Rb2GeClIBr2 (Immm); vdW-DF2 (remark: doubtful: the cell and its end members may not have kept one structure); mixing energy relative to Rb2GeClBr3 and Rb2GeClI3 in the Immm structure 34.36 meV atom⁻¹